First-principles data

gaseous Rh(O)H2, name: dihydridooxorhodium by ωB97M-V//ωB97X-D3(BJ) -> energy of the optimised, rearranged cation relative to the vertically ionised molecule -0.98 eV, ΔE for anion relaxation from the neutral equilibrium structure -0.13 eV
gaseous HfBr(NMe2), name: bromo(dimethylamido)hafnium by ωB97M-V//ωB97X-D3(BJ) (remark: the spin-orbit correction may lower a closed shell slightly too much) -> ΔE_relax (cation, neutral geometry → cation geometry) -0.29 eV, ΔE for anion relaxation from the neutral equilibrium structure -0.17 eV
gaseous TaF5(SMe2), name: (dimethyl sulfide)pentafluorotantalum by ωB97M-V//ωB97X-D3(BJ) -> cation total energy change from the neutral's equilibrium geometry to its own (a weakly bound complex of fragments) -1.30 eV
gaseous BH2I, name: iodoborane by ωB97M-V//ωB97X-D3(BJ) -> ΔE_relax (cation, neutral geometry → cation geometry) -0.02 eV, ΔE for anion relaxation from the neutral equilibrium structure -0.14 eV
gaseous WHF3, name: trifluorohydridotungsten by ωB97M-V//ωB97X-D3(BJ) -> ΔE_relax (cation, neutral geometry → cation geometry) -0.56 eV
gaseous HfBr2, name: hafnium dibromide by ωB97M-V//ωB97X-D3(BJ) (remark: spin-contaminated) -> ΔE_relax (cation, neutral geometry → cation geometry) -0.55 eV, ΔE for anion relaxation from the neutral equilibrium structure -0.08 eV
gaseous Ti(O)H2, name: dihydridooxotitanium by ωB97M-V//ωB97X-D3(BJ) -> energy of the optimised, rearranged cation relative to the vertically ionised molecule -3.85 eV, ΔE for anion relaxation from the neutral equilibrium structure -0.37 eV
gaseous WHF4, name: tetrafluorohydridotungsten by ωB97M-V//ωB97X-D3(BJ) -> ΔE_relax (cation, neutral geometry → cation geometry) -0.67 eV, ΔE for anion relaxation from the neutral equilibrium structure -0.72 eV
gaseous SiF2(SMe), name: difluoro(methanethiolato)silicon by ωB97M-V//ωB97X-D3(BJ) -> ΔE_relax (cation, neutral geometry → cation geometry) -1.27 eV, ΔE for anion relaxation from the neutral equilibrium structure -0.84 eV
gaseous Co(SiH3)(CO)2, name: dicarbonyl(silyl)cobalt by ωB97M-V//ωB97X-D3(BJ) (remark: a ground state's spin is unsure; spin-contaminated) -> energy of the optimised, rearranged cation relative to the vertically ionised molecule -1.20 eV, ΔE for anion relaxation from the neutral equilibrium structure -0.59 eV
gaseous Ag(N2), name: (dinitrogen)silver by ωB97M-V//ωB97X-D3(BJ) -> ΔE_relax (cation, neutral geometry → cation geometry) -0.48 eV, ΔE for anion relaxation from the neutral equilibrium structure -0.06 eV
gaseous SiMe3(OEt), name: ethoxytrimethylsilane by ωB97M-V//ωB97X-D3(BJ) -> ΔE_relax (cation, neutral geometry → cation geometry) -0.49 eV
gaseous RhH(PF3)2, name: hydridobis(trifluorophosphine)rhodium by ωB97M-V//ωB97X-D3(BJ) -> ΔE_relax (cation, neutral geometry → cation geometry) -0.95 eV, ΔE for anion relaxation from the neutral equilibrium structure -0.52 eV
gaseous LuCl3, name: lutetium trichloride by ωB97M-V//ωB97X-D3(BJ) -> ΔE_relax (cation, neutral geometry → cation geometry) -0.81 eV, ΔE for anion relaxation from the neutral equilibrium structure -0.13 eV
gaseous Si(OMe)2(OiPr), name: isopropoxodimethoxosilicon by ωB97M-V//ωB97X-D3(BJ) -> ΔE_relax (cation, neutral geometry → cation geometry) -1.67 eV, ΔE for anion relaxation from the neutral equilibrium structure -0.91 eV
gaseous In(PH3), name: (phosphine)indium by ωB97M-V//ωB97X-D3(BJ) -> ΔE_relax (cation, neutral geometry → cation geometry) -0.12 eV, ΔE for anion relaxation from the neutral equilibrium structure -0.07 eV
gaseous Fe(CO)4(OH2), name: aquatetracarbonyliron by ωB97M-V//ωB97X-D3(BJ) -> ΔE_relax (cation, neutral geometry → cation geometry) -0.95 eV, energy of the optimised anion (weakly bound fragments) relative to the anion at the neutral geometry -1.35 eV
gaseous GeCl3I, name: trichloroiodogermane by ωB97M-V//ωB97X-D3(BJ) -> ΔE_relax (cation, neutral geometry → cation geometry) -0.42 eV, ΔE for anion relaxation from the neutral equilibrium structure -1.18 eV
gaseous CFCl3, name: trichlorofluoromethane by ωB97M-V//ωB97X-D3(BJ) -> cation total energy change from the neutral's equilibrium geometry to its own (a weakly bound complex of fragments) -0.46 eV
gaseous BMe(OH)2, name: dihydroxy(methyl)borane by ωB97M-V//ωB97X-D3(BJ) -> ΔE_relax (cation, neutral geometry → cation geometry) -1.19 eV
gaseous PtCl2, name: platinum dichloride by ωB97M-V//ωB97X-D3(BJ) -> ΔE_relax (cation, neutral geometry → cation geometry) -0.02 eV, ΔE for anion relaxation from the neutral equilibrium structure -0.14 eV
gaseous MoCl3Br, name: bromotrichloromolybdenum by ωB97M-V//ωB97X-D3(BJ) -> ΔE_relax (cation, neutral geometry → cation geometry) -0.18 eV, ΔE for anion relaxation from the neutral equilibrium structure -0.79 eV
gaseous AlF3(OMe2), name: (dimethyl ether)trifluoroaluminium by ωB97M-V//ωB97X-D3(BJ) -> cation total energy change from the neutral's equilibrium geometry to its own (a weakly bound complex of fragments) -1.33 eV
gaseous FeH(CO), name: carbonylhydridoiron by ωB97M-V//ωB97X-D3(BJ) -> ΔE_relax (cation, neutral geometry → cation geometry) -0.81 eV